Within r2SCAN+rVV10, Co4RhNi in P-6m2 is found to have an elastic constant C13 of 136.4 GPa, an elastic constant C33 of 433.2 GPa, an elastic constant C44 of 98.96 GPa, a largest spin moment on one atom of 1.980 μB, an orbital moment of the most magnetic element of 0.076 μB and a Poisson's ratio (Hill average) of 0.305.